DFT results

freestanding HfO2 membrane with (011) faces and 8 cation layers, derived from the polar oIII polymorph (Pca2_1), polarized along c, with OH⁻ and H⁺ bound to the positive and negative surfaces respectively, each at a coverage of 1 per 37 Å² / HSE06 on r²SCAN+rVV10 geometries (remark: not checked against measurements; rough, as the bare film leaves this phase) / ΔE per surface charge pair added by H2O uptake, vs. the bare slab (negative if favorable) -0.862 eV
Ta-doped Σ11(332)[1-10] symmetric tilt grain boundary in bcc Mo, 1.07 solute atoms/nm² / PBEsol (remark: the same calculation in r2SCAN missed its lab check) / impurity segregation energy at its preferred segregation site, relative to its preferred site in bulk molybdenum (negative if bound) -0.11 eV
Se + Sr system (two neutral atoms in free space), lowest-energy state found, classical scattering from the repulsive branch, as a function of c.m. collision energy / scalar-relativistic LDA (remark: not checked against measurements) / momentum transfer cross-section σmt at a collision energy of 100 eV 4.68 Å² / momentum transfer cross-section σmt at a collision energy of 300 eV 2.82 Å² / momentum transfer cross-section σmt at a collision energy of 1000 eV 1.48 Å² / momentum transfer cross-section σmt at a collision energy of 3000 eV 0.782 Å²
polar Pca2₁ ZrO2 with cation-site Sc and anion-site F fractions of 3.12% and 1.56% respectively, relaxed lattice parameters and positions (zero stress), one Zr31ScO63F SQS, no configurational averaging / r2SCAN (remark: not checked against measurements) / calculated band gap Eg (counting any defect levels) 4.40 eV
a-Ta2O5 with a surface OH coverage of 4.7 per nm², reaction O-H* + Ru(PhEt)(Et-chd) → O-Ru(Et-chd)(PhEt·H)* (Ru(PhEt)(Et-chd) = (1-ethyl-1,4-cyclohexadiene)(ethylbenzene)ruthenium), simulation cell cross-section 1.27 nm² / r²SCAN+rVV10 (remark: this method missed its lab check on barriers; a lower path may exist; one patch of a glass that a learned potential made; the slab has a lower form) / reaction barrier from the adsorbed state 1.16 eV / saddle-point energy relative to the isolated reactants -0.32 eV
splitting of adsorbed Al(CH3CH(CH2)CH3)3F into surface-bound Al(CH3CH(CH2)CH3)3 and one fluorine adatom on the aluminum-terminated (110) face of Al3Ti / harmonic transition-state theory on r²SCAN+rVV10//rev-vdW-DF2 (remark: the same calculation in rev-vdW-DF2 missed its lab check on barriers; only an estimate, as no saddle converged) / log10(k1/s⁻¹), forward step, T = 200 °C 3.6 / log10(k1/s⁻¹), forward step, T = 300 °C 5.3 / log10(k1/s⁻¹), forward step, T = 400 °C 6.5 / log10 of the backward rate constant in site⁻¹ s⁻¹ at 300 °C and unit coverages 10.5
surface reaction SiCl2F2* → SiCl2F* + F* on the Si-terminated MnP-type RhSi(011) surface (axes b < a < c) / harmonic transition-state theory on rev-vdW-DF2 (remark: this method missed its lab check on barriers; further bonds break past the saddle) / log10(k1/s⁻¹), forward step, T = 200 °C 3.7 / log10(k1/s⁻¹), forward step, T = 300 °C 5.2 / log10(k1/s⁻¹), forward step, T = 400 °C 6.2 / log10 of the backward rate constant in site⁻¹ s⁻¹ at 300 °C and unit coverages -4.1 / log10 of the probability of reaction per surface impingement from the gas at 300 °C -8.0
HCl adsorbed on a fluorinated α-Al2O3(1-102) surface bearing 8.2 terminal F/nm² and 8.2 bridging F/nm², molecular adsorption, coverage 0.82 nm⁻² / HSE06-D3//r²SCAN+rVV10 (remark: not checked against measurements; the surface is metastable, as it has a lower form) / adsorption energy (negative if bound) -0.22 eV
Ir(111), with a quarter layer of O in fcc hollows (2×2), surface Ir atom (bonded to 9 Ir, and to C of the adsorbate; 1.1 Å below the adsorbate-free surface's top heavy atom) beside intact adsorbed hexafluorobutadiene, coverage 0.98 per nm² / RPBE ΔSCF on r²SCAN+rVV10 geometries (remark: its lab check passed, but had no case like this; at best metastable, as a reacted form is lower; a bond of the surface opens) / Ir 4f7/2 core-electron binding energy (CEBE) from EF on a scale anchored to one measured line 60.44 eV / Ir 4f7/2 CLS relative to the substrate component -0.37 eV
P42/nmc tetragonal ZrO2, Zn on 9.38% of cation sites, compensating O vacancies on 4.69% of O sites, relaxed lattice parameters and positions (zero stress), one Zr29Zn3O61 SQS, no configurational averaging / r²SCAN+rVV10 (remark: not checked against measurements; the tetragonal cell is distorted, and is tetragonal only on average) / smallest pseudocubic lattice constant 5.097 Å / intermediate pseudo-cubic cell parameter 5.115 Å / max(apc, bpc, cpc) 5.135 Å
phosphosilicate glass (PSG) with P:Si = 1:8 (Si32P4O74 model), reaction Si-O + HBr → Si-Br + H-O of one molecule with one Si-O bond, attack on Si bonded to 4 O, cleaving one 1.63 Å bond to O that bridges 2 Si at 137°, site chosen for low product energy / PBE0-D3(BJ) on r²SCAN+rVV10 geometries (remark: not checked against measurements; the glass is a bond-switching model) / reactant complex energy with respect to the isolated molecule and the empty glass -0.47 eV
amorphous In-Zn oxide (In:Zn = 2:1), O atom (bonded to 2 In and 1 Zn; to 3 In and 1 Zn without the defect; 3.06 Å from the defect) at interstitial H (charge -1; as a hydroxyl; nearest metals Zn at 2.5 Å, Zn at 2.6 Å, In at 2.6 Å, In at 2.6 Å and In at 2.8 Å) / r2SCAN (remark: not checked against measurements; a learned potential made the glass; it may ionize in a larger cell; metals trap two of the electrons, and in HSE06 such forms are almost never as stable as charge +1; includes a lasting rearrangement of the glass; without the cell's charged background, about 0.2 eV higher per unit of positive charge; with the core hole its sign may differ) / ΔEB(O 1s, initial state) with respect to the pristine-film O average -0.03 eV / defect-induced initial-state shift in the O 1s binding energy of the same atom -0.75 eV
α-cristobalite SiO2(101) with 4.9 single silanols per nm², reaction O-SiH3* + NH3 → O-SiH2(NH2)* + H2 (co-reactant's ligand exchange; following O-H* + SiH3(NiPr2) → O-SiH3* + HNiPr2; the grafted Si is bonded to one O of the surface), 1.63 nm² cell / ωB97M-V//r²SCAN+rVV10 (remark: not checked against measurements) / E_ads of the unreacted molecule (negative = bound) -0.65 eV / reaction energy ΔE, separated reactants → separated products -0.85 eV / reaction energy to the adsorbed product state, referenced to the separated reactants, before desorption -0.92 eV / E_des of the gaseous product 0.07 eV
gaseous InCl2(NC4H8), name: dichloro(pyrrolidino)indium / binary-encounter-Bethe (BEB) theory on Hartree-Fock orbitals with an ωB97M-V threshold (remark: not checked against measurements) / total EI cross section (10 eV) 0.251 Å² / total EI cross section (12 eV) 0.579 Å² / total EI cross section (15 eV) 2.60 Å² / total EI cross section (20 eV) 7.25 Å² / total EI cross section (30 eV) 13.9 Å² / total EI cross section (50 eV) 19.8 Å²
oxygen vacancy near the a-SiO2/a-InGaZnO4 interface, 5.9 Å into the amorphous SiO2 from interface 2, total charge 0, reaction: Si-Si + HF → Si-F + H-Si / r2SCAN (remark: one path at one site in one model; may include a change elsewhere in the stack; not checked against measurements) / TS energy referenced to the separated reactants, neutral site and gas-phase HF 1.28 eV / EFS relative to neutral site + HF(g) -0.78 eV
reaction Mo((CH3)3CN)2(N(CH3)2)2(g) + Si2H6(g) → MoSi2(s) + 2 CH3C(CH2)CH3(g) + 2 CH3NCH2(g) + 5 H2(g) + N2(g) / optB88-vdW//rev-vdW-DF2 (remark: this method missed its lab check, putting depositions too far uphill) / ΔE_elec of reaction 2.55 eV / reaction free energy ΔG(T = 200 °C, pi = 1 bar for each gas) -3.40 eV / reaction free energy ΔG(T = 300 °C, pi = 1 bar for each gas) -4.45 eV / reaction free energy ΔG(T = 400 °C, pi = 1 bar for each gas) -5.52 eV
O/TiN(111) (1 ML in bulk-continuation N sites, 1/3 of the O present as OH), N atom (in a molecule with no bond to the surface; bonded to H and 3 C; donating an H bond to O) of intact adsorbed NMe3, 1.08 nm⁻² coverage / r²SCAN ΔSCF on r²SCAN+rVV10 geometries (remark: not checked against measurements; an idealized termination) / initial-state part of the N 1s shift (relative to N bonded to 3 C in gaseous NMe3, after adding the adsorbate-free surface's work function) 3.06 eV
low-density a-InGaZnO4 (5.53 g/cm³) with interstitial O, at a site where it rests at charge 0 as a peroxide ion, with O bonded to Zn at 1.89 Å, In at 2.10 Å, and O bonded to Ga at 1.88 Å, Zn at 2.13 Å / HSE06 (remark: a learned potential made the glass; not checked against measurements, and a related check on crystals missed; a single hole may be bound too weakly; one site in one model; includes a lasting rearrangement of the glass) / U_eff -0.73 eV
a-InGaZnO (In:Ga:Zn = 3:2:1), Zn atom (neighbours O at 1.86, 1.93 and 1.95 Å; nearest metal Ga at 2.91 Å; 2.83 Å from the defect) at an O vacancy (charge +2; the missing O was bonded to 2 In and 1 Zn; nearest metals In at 2.3 Å, In at 2.6 Å, Zn at 2.8 Å, Ga at 2.9 Å and Ga at 3.4 Å) / r2SCAN (remark: such values missed their lab check; a learned potential made the glass) / ⁶⁷Zn NQCC (C_Q) 44.9 MHz / EFG asymmetry parameter η 0.46
aqueous conversion of [Ce(C5H7O2)(OH)(H2O)5]⁺ (dodecahedral, doublet, ligand bound by 2 carbonyl O) to [Ce(C5H7O2)(OH)(H2O)4]⁺ (pentagonal bipyramidal, doublet, ligand bound by 2 carbonyl O), balanced by liquid water; ligand, in any protonation state: acetylacetonate / LC-ωPBE-D3(BJ)/SMD//B3LYP-D4 with no outer waters (remark: not checked against measurements) / change in standard Gibbs free energy at 25 °C -8.9 kJ/mol
clean Ru(0001) surface, hexamethyldisilazane adsorbed, simulation cell cross-section 1.01 nm² / RPBE//r²SCAN+rVV10 (remark: not checked against measurements) / adsorption energy of the intact molecule, negative when bound 0.82 eV
substitutional C on the Si sublattice at the Σ5 (310)/[001] STGB in fluorite CoSi2, Γ = 1/0.89 atoms/nm² / PBEsol (remark: not checked against measurements) / ΔE_seg for the lowest-energy segregation site, bulk CoSi2 substitutional reference (negative = attractive) -1.83 eV
the gas-phase dissociative electron attachment e⁻ + CBr2I → CBrI⁻ + Br / CCSD(T)//ωB97X-D3(BJ) (remark: not checked against measurements) / thermochemical threshold at 0 K 0.23 eV
bare W(110), surface W atom (bonded to 10 W, and to Ga and C of the adsorbate; 0.1 Å above the adsorbate-free surface's top heavy atom) beside reacted GaEt3 (split into C4H10Ga (on W) and C2H5 (on W)), coverage 0.88 per nm² / RPBE ΔSCF on r²SCAN+rVV10 geometries (remark: its lab check passed, but had no case like this; other products may be lower) / W 4f7/2 core-electron binding energy (CEBE) from EF on a scale anchored to one measured line 31.34 eV / W 4f7/2 CLS relative to the substrate component -0.05 eV